First-principles data

Crystal	Space group	Case	Functional	Result	experimental value
B2 nickel monosilicide	-	-	DFT (PBE)	density 6.316 g/cm³; mean distance to the nearest neighbour 2.456 Å; lattice constant a 2.836 Å; shortest distance from Ni to another atom 2.456 Å	NiSi (Pnma): density 5.92 g/cm³
GaB₃N₂P₂	Pmm2	-	rVV10	density 2.853 g/cm³; mean distance to the nearest neighbour 1.621 Å; lattice constant a 3.075 Å; lattice constant b 6.764 Å; lattice constant c 5.375 Å; mean distance from the P site to its first shell of neighbours 1.888 Å	-
Ba₂YBiO₆	P4/mmm	ordered P4/mmm structure with 67% unlike-atom pairs	DFT (PBEsol)	density 7.022 g/cm³; mean distance to the nearest neighbour 2.284 Å	-
Fe₂MnNi₃B₆	Amm2	-	DFT (PBEsol)	density 7.246 g/cm³; mean distance to the nearest neighbour 1.953 Å; lattice constant a 2.987 Å; lattice constant b 8.610 Å; lattice constant c 7.264 Å; mean distance from the Mn site to its 7 nearest neighbours 2.116 Å	-